Computed values

We ran r2SCAN on Na2MnSiSe4 (space group I-4) and found that its maximum local moment m_max is 4.28 μ_B, its magnetization is 0.00 T and its E(lowest non-FM order) − E(FM) is -8.2 meV per magnetic atom.